Simulation summary

Compound  Symmetry  System  Theory  Remark  Result  expt.
B11 TiAg  P4/nmm  -  LDA  -  mean density of states in a window of roughly ±0.2 eV centred on EF 0.521 states/eV per atom; ⟨vF⟩ 3.655 10⁵ m/s  -
CaAl2Si2-type BaCd2As2  -  -  RPBE+D3  doubtful: it includes the strain energy of another functional's geometry  heat of formation -0.6 eV atom⁻¹  -
antiperovskite Co3ZnC  -  -  PBEsol  -  heat of formation -0.1 eV atom⁻¹  -
SrLa2FeO6  R-3  -  rSCAN  -  net spin moment 0.4 Bohr magnetons per atom  -
ScGaN2  R-3m  -0.5% biaxial strain in the (10-10) plane  PBE  -  volume 11 Å³ per atom  -
NaLiC2  Imm2  -  PBEsol  -  volume 15 Å³ per atom  -
Sn2ZrGeS4Se4  C2  -  SCAN  -  hole eff. mass (directional harmonic avg.) 1.219 m0  -
TaSi  Cmmm  -  PBE  -  wavenumber of the lowest-lying optical phonon at the Brillouin zone centre (negative if imaginary) -97.92 cm⁻¹  -
BaTiO3  Amm2  at 5 GPa  WC  -  theoretical Eg 2.0 eV  BaTiO3 (tetragonal, P4mm) at ambient pressure: band gap = 3.3 eV
Fe4AsP  P4mm  +2.4% biaxial strain in the (001) plane  PBEsol  doubtful  E_strain 10.44 meV/atom  -
TiNbCo4  Pmma  +2.4% biaxial strain in the (010) plane  PBEsol  doubtful  min. Nb–1NN distance 2.724 angstrom  -
Ba2ZrPbO6  Fm-3m  -  PBE0@PBE  -  theoretical direct band gap 4.706 eV  -